Relaxed structures from a DFT study of a Si vacancy near the interface of SiO2 on Si(001) (model 3)

They can include metastable forms and reference structures, such as a clean host or a free molecule. Learned potentials proposed many of the starting structures, and made any amorphous part.

A periodic cell (H12O138Si265), relaxed in HSE06:
415
Lattice="10.8886 10.8886 0 -10.8886 10.8886 0 0.5359 0.1607 30.0152" pbc="T T T"
O 2.359 8.695 0.007
O -2.556 2.721 0.248
O -8.114 8.196 0.151
O -2.477 13.476 0.259
H 2.231 13.687 0.535
Si -6.999 9.31 0.647
Si 3.733 9.455 0.553
Si 1.623 18.011 0.637
Si 1.278 1.286 0.718
Si -4.244 6.57 0.733
Si -6.431 14.95 0.722
Si -1.461 3.812 0.842
Si 7.378 7.387 0.774
Si 9.101 9.101 0.752
Si -3.429 12.242 0.803
Si 1.479 12.456 0.823
Si 7.278 12.464 0.796
Si -1.465 14.643 0.842
Si 4.483 15.068 0.766
Si 2.783 5.41 1.731
Si 5.411 8.205 1.848
Si 2.801 16.333 1.893
Si -5.441 8.133 1.999
Si -0.361 8.756 1.996
Si -8.078 10.923 1.987
Si -5.087 13.515 2.048
Si -2.617 16.391 1.954
Si 0.049 19.101 1.994
Si -2.669 5.418 2.053
Si -2.224 10.566 2.096
Si 8.284 10.84 2.12
Si 2.795 10.984 2.067
Si 5.714 13.647 2.133
Si 0.071 2.657 2.16
Si -0.02 13.501 2.24
Si 4.143 6.695 3.188
Si 1.577 4.093 3.273
Si -1.262 6.914 3.257
Si -3.944 9.474 3.316
Si 6.748 9.545 3.335
Si -6.641 12.257 3.32
Si 1.466 14.963 3.345
Si -9.459 9.57 3.358
Si 1.39 9.605 3.379
Si 4.221 12.295 3.394
Si -3.926 15.021 3.401
Si 4.136 17.647 3.379
Si -1.216 17.656 3.364
Si -3.923 4.113 3.541
Si 9.638 12.178 3.495
Si -1.286 12.13 3.587
Si 0.149 5.467 4.583
Si 2.817 8.125 4.582
Si 8.217 8.16 4.645
Si 5.525 5.482 4.682
Si -2.638 8.131 4.737
Si -5.318 10.863 4.673
Si -8.042 13.601 4.689
Si 2.842 13.646 4.739
Si 0.136 16.325 4.743
Si 2.785 19.053 4.703
Si -2.58 2.694 4.82
Si 5.528 10.911 4.775
Si -2.621 13.628 4.784
Si 5.524 16.354 4.791
Si 0.125 21.749 4.815
Si 0.151 10.882 4.892
Si -1.184 4.118 6.044
Si 1.472 6.808 6.008
Si -6.692 9.512 6.043
Si 4.135 9.498 6.027
Si -6.692 14.979 6.043
Si -3.979 6.807 6.131
Si -1.273 9.494 6.123
Si -9.38 12.248 6.091
Si -3.998 12.243 6.082
Si 6.906 12.248 6.136
Si 1.507 12.284 6.148
Si -1.216 14.955 6.108
Si 4.183 14.985 6.131
Si -3.984 17.693 6.058
Si 1.47 17.696 6.1
Si -1.301 20.379 6.069
Si 0.142 2.734 7.431
Si -2.581 5.421 7.428
Si 2.829 5.451 7.401
Si 0.118 8.129 7.424
Si 5.534 8.176 7.407
Si -8.043 10.871 7.43
Si 2.842 10.869 7.447
Si -5.349 13.619 7.421
Si -2.606 16.332 7.417
Si 0.079 19.04 7.432
Si -5.348 8.185 7.457
Si -2.625 10.894 7.452
Si 8.275 10.875 7.461
Si 0.126 13.618 7.495
Si 5.555 13.62 7.469
Si 2.83 16.353 7.48
Si 1.498 4.084 8.788
Si -1.23 6.779 8.789
Si 4.189 6.812 8.784
Si 1.458 9.512 8.785
Si 6.885 9.53 8.796
Si -3.993 9.55 8.814
Si -1.257 12.245 8.826
Si 4.194 12.246 8.792
Si -6.702 12.261 8.771
Si 9.648 12.259 8.797
Si -3.962 14.966 8.777
Si 1.486 14.975 8.834
Si 6.944 14.97 8.806
Si -1.25 17.67 8.792
Si 4.2 17.711 8.835
Si 1.461 20.404 8.776
Si 0.13 5.421 10.149
Si 5.573 5.446 10.135
Si -2.612 8.147 10.112
Si 8.261 8.144 10.114
Si 11.011 10.882 10.147
Si 2.827 8.176 10.157
Si -5.36 10.937 10.152
Si 0.114 10.867 10.161
Si 5.541 10.92 10.157
Si -8.03 13.616 10.152
Si -2.621 13.621 10.179
Si 2.862 13.606 10.169
Si 8.284 13.607 10.184
Si 0.115 16.325 10.165
Si 5.59 16.337 10.163
Si 2.813 19.074 10.175
Si -1.224 4.084 11.529
Si -3.939 6.811 11.52
Si 1.492 6.77 11.507
Si 6.935 6.8 11.509
Si -1.275 9.491 11.48
Si 9.612 9.498 11.463
Si -6.721 9.591 11.508
Si 4.172 9.578 11.506
Si -9.384 12.241 11.495
Si 1.5 12.231 11.501
Si -4.027 12.291 11.537
Si 6.873 12.278 11.541
Si -6.655 14.975 11.512
Si -1.237 14.976 11.532
Si 4.24 14.969 11.522
Si 1.482 17.664 11.521
Si 0.159 2.703 12.839
Si 0.065 8.09 12.82
Si -5.329 8.221 12.795
Si 5.561 8.212 12.796
Si -2.685 10.842 12.791
Si 8.214 10.835 12.801
Si 0.151 13.591 12.835
Si 0.052 18.989 12.821
Si -2.579 5.449 12.903
Si 2.902 5.446 12.876
Si -8.055 10.927 12.932
Si 2.836 10.918 12.931
Si -2.592 16.339 12.904
Si 2.899 16.332 12.874
Si -5.343 13.669 12.974
Si 5.554 13.658 12.976
Si -1.301 12.2 14.049
Si 1.424 9.439 14.12
Si 9.599 12.198 14.055
Si 1.419 20.333 14.117
Si 1.551 4.049 14.201
Si 4.27 6.887 14.19
Si -4.02 9.528 14.228
Si 6.873 9.513 14.232
Si 1.548 14.933 14.196
Si 4.265 17.776 14.183
Si -1.237 6.789 14.306
Si 6.959 15.046 14.325
Si -3.937 15.05 14.33
Si -1.25 17.682 14.307
Si -6.704 12.3 14.359
Si 4.187 12.291 14.361
Si -0.016 10.759 15.374
Si 10.874 10.752 15.386
Si 2.813 8.176 15.508
Si -2.522 13.562 15.506
Si 8.373 13.559 15.506
Si 0.203 16.277 15.547
Si 2.806 19.064 15.501
Si 0.208 5.388 15.56
Si -5.136 5.763 15.632
Si 5.756 5.768 15.645
Si -2.646 8.195 15.611
Si 8.231 8.181 15.636
Si 3.031 2.976 15.733
Si -5.317 10.909 15.654
Si 5.573 10.894 15.654
Si 3.028 13.861 15.73
O 1.046 0.864 16.131
O 1.04 11.774 16.106
Si -0.784 3.646 16.75
Si -0.793 14.545 16.747
Si 4.204 4.633 16.844
Si 4.201 15.519 16.841
Si 1.781 6.561 16.859
Si -6.891 9.634 16.864
Si 4.003 9.629 16.882
Si 9.378 9.749 16.883
Si -1.509 9.76 16.874
Si -3.636 12.05 16.906
Si 7.255 12.039 16.894
Si 1.773 17.447 16.853
Si 0.819 2.021 17.239
O 2.332 2.616 17.226
Si -3.988 7.137 17.227
Si 0.81 12.917 17.229
O 2.325 13.508 17.223
Si 6.894 7.128 17.27
O 2.998 5.607 17.4
O -2.556 10.914 17.406
O 8.334 10.909 17.408
O 2.994 16.496 17.392
H -7.799 10.562 17.589
H 3.089 10.568 17.587
H -1.192 4.038 18.11
O -5.885 14.898 18.117
H -1.213 14.947 18.101
O 4.992 14.894 18.119
O 1.059 7.216 18.161
O -0.914 8.993 18.195
O -4.145 12.902 18.203
O 6.729 12.89 18.183
O 1.038 18.083 18.157
O -0.919 19.875 18.209
Si -5.511 8.549 18.358
Si 5.362 8.536 18.396
O 0.329 1.289 18.592
O 0.318 12.165 18.57
Si 6.294 14.296 18.849
O -3.35 4.455 18.852
O -1.337 6.436 18.901
Si -0.285 7.678 18.911
Si -4.6 14.3 18.875
O -3.357 15.35 18.924
Si -0.287 18.562 18.929
O -1.351 17.331 18.967
Si -2.908 6.014 19.082
O -4.907 9.831 19.212
Si -2.922 16.91 19.159
O 5.981 9.808 19.253
O -6.105 7.528 19.507
O 4.753 7.522 19.547
Si 0.038 1.24 20.171
Si 0.044 12.134 20.154
O 0.139 8.12 20.407
O -5.087 14.023 20.372
O 5.85 14.019 20.362
O 0.173 19.013 20.411
O 9.333 12.04 20.505
O -1.546 12.079 20.508
O -3.154 6.292 20.676
Si -5.234 10.41 20.694
Si 5.662 10.386 20.736
O -10.179 10.762 20.741
O 0.696 10.759 20.725
O -6.227 11.678 20.738
O 0.653 2.58 20.796
O 4.7 11.678 20.774
O 0.693 13.472 20.752
O -3.167 17.192 20.758
Si -6.296 7.675 21.111
O -7.648 13.824 21.099
O 3.285 13.832 21.053
Si 4.56 7.664 21.154
Si -6.173 13.216 21.243
Si 4.756 13.227 21.237
O -3.847 10.902 21.334
Si 0.031 9.421 21.357
O 7.056 10.845 21.387
Si 0.064 20.305 21.372
O 1.583 4.942 21.51
O 3.049 7.227 21.518
O -5.96 9.211 21.515
O 1.639 15.828 21.491
O 3.08 18.127 21.466
O 4.904 9.202 21.55
O -1.548 9.7 21.599
O 9.374 9.679 21.635
Si -2.291 11.134 21.604
Si 8.614 11.104 21.626
Si 1.821 14.208 21.629
Si 1.777 3.324 21.672
O -5.318 6.717 21.956
O 5.531 6.701 22.001
Si -3.835 6.123 22.137
Si -3.873 17.005 22.212
Si 2.349 6.061 22.39
Si 2.41 16.957 22.352
O -3.884 4.581 22.647
O -3.932 15.451 22.682
O 0.757 9.146 22.762
O -5.625 13.356 22.76
O 5.281 13.406 22.76
O 0.811 20.023 22.765
O -2.129 11.816 23.048
O 8.794 11.814 23.056
O 1.591 13.679 23.133
O 3.587 16.173 23.139
O 1.537 2.81 23.182
O 3.482 5.229 23.188
O -3.087 6.993 23.283
O -3.174 17.846 23.413
O 1.391 6.726 23.499
O 1.471 17.601 23.485
Si -4.678 14.351 23.618
Si 6.261 14.384 23.599
H 1.938 3.263 23.926
H 2.008 14.125 23.874
Si 0.689 8.095 23.98
Si 0.705 18.938 23.95
O -0.812 18.526 24.2
O -0.823 7.74 24.346
O -3.632 13.443 24.445
O 7.287 13.454 24.426
Si -2.739 12.101 24.503
Si 8.183 12.111 24.508
Si 3.95 5.099 24.718
Si -2.291 7.215 24.67
O -5.584 15.126 24.708
O 5.386 15.196 24.699
Si 4.006 16.022 24.677
Si -2.251 18.089 24.724
O -3.635 10.819 24.97
O 7.304 10.826 24.994
H 3.38 10.29 25.116
O 4.205 6.558 25.333
O 1.387 8.738 25.274
O 2.792 15.171 25.333
O 1.325 19.549 25.292
O -2.23 5.78 25.443
O 4.189 17.451 25.394
O 2.732 4.329 25.461
O -1.479 12.361 25.478
O 9.439 12.386 25.488
O -2.96 8.336 25.639
O -2.141 16.691 25.55
O 8.134 8.406 25.703
O 5.636 8.749 25.722
O -5.447 8.883 25.745
Si -3.977 9.564 25.935
H -8.077 10.625 25.874
Si 7.018 9.559 25.968
Si 2.522 9.578 26.068
O 0.86 13.623 26.173
O 0.755 2.861 26.345
Si 4.688 7.636 26.431
Si -8.768 9.463 26.441
Si -6.324 7.718 26.456
Si -0.63 13.116 26.616
Si 2.106 14.53 26.643
Si -0.726 2.285 26.691
Si 2.069 3.691 26.791
Si -1.892 5.202 26.914
O 3.396 8.484 26.926
O -1.638 3.604 27.001
O -7.658 8.412 27.039
O 1.855 10.692 27.034
O -1.453 14.47 27
Si -1.888 16.042 27.013
O -7.741 13.552 27.412
O 3.25 13.664 27.381
O -0.616 6.019 27.47
O -3.935 10.142 27.451
O 6.933 10.199 27.467
O -5.549 15.006 27.484
O 5.432 15.199 27.482
O 5.444 6.8 27.603
O -5.465 6.964 27.646
O 1.658 15.715 27.624
O 1.078 20.864 27.568
O 5.492 12.455 27.729
O -0.696 16.899 27.724
O 1.731 4.889 27.828
O -0.368 11.978 27.759
O -5.483 12.303 27.827
O -3.178 5.544 27.85
O 10.326 12.084 27.885
O -3.248 16.196 27.854
Si 4.711 13.833 28.016
Si -4.745 5.605 28.114
Si -6.281 13.689 28.095
Si -4.822 16.29 28.174
Si 0.891 11.071 28.277
Si -4.696 11.07 28.542
Si 6.156 11.175 28.501
Si 0.538 5.705 28.57
Si 11 10.775 28.589
Si 0.577 16.409 28.596
O 0.516 9.649 28.966
O 1.054 7.083 29.216
O 9.897 9.746 29.195
O -5.753 10.136 29.344
O 5.012 10.336 29.283
O 1.352 17.611 29.338
H -3.166 18.181 29.343
O 1.635 11.971 29.384
O -3.587 11.682 29.531
O 7.205 11.827 29.53
O -0.137 4.707 29.639
H -3.098 7.379 29.564
O 4.65 14.184 29.59
O 0.039 15.312 29.643
H 2.379 2.356 29.737
O -6.438 13.962 29.672
O -5.039 16.175 29.775
O -4.843 5.559 29.85
Si 1.278 8.54 29.917
O -9.958 11.236 29.894
